| compound | symmetry | method | result |
|---|---|---|---|
| Ba8Al3 | #2 | DFT (r2SCAN) | spontaneous magnetization 0.024 T; spin polarization at EF 94 % |
| C4H8Cl3MnN | Cmc21 | r2SCAN+rVV10 shifted to the HSE06 gap | real part of the refractive index for E ∥ a at 589 nm 1.64; index of refraction along b at a wavelength of 589 nm 1.68; refractive index at 589 nm for light polarized along c 1.76 |
| YbAcON | #29 | DFT (r2SCAN) | principal component of the electric field gradient at the actinium site -20.1 ×10²¹ V/m²; (Vxx − Vyy)/Vzz at the Ac site 0.61; principal component of the electric field gradient at the oxygen site 0.47 ×10²¹ V/m²; (Vxx − Vyy)/Vzz at the O site 0.55; absolute value of the nuclear quadrupole coupling constant of oxygen 0.292 MHz; highest O NQR frequency 0.083 MHz |
| Ta2NbSe4 | #12 | DFT (r2SCAN) | rigidity modulus 57.6 GPa; elastic modulus 144 GPa; Poisson's ratio σ 0.25; density ρ 9.03 g/cm³; bulk modulus (K) 93.0 GPa; universal anisotropic index 0.27 |